ZrTiO4 (Cmmm) | DFT-LDA | distance from titanium to the furthest atom in its first coordination sphere: 1.979 Å